Calculated properties

The reaction Si-H* + Mn(EtCp)2 → Si-Mn(EtCp)* + EtCpH (ligand exchange on a hydrogen-ended surface) on Si(100)-(2×1), with one H on each dimer atom (1.18 nm² cell) was studied in r2SCAN+rVV10, where its d(Mn-Si) of the new bond, product equals 2.45 angstrom.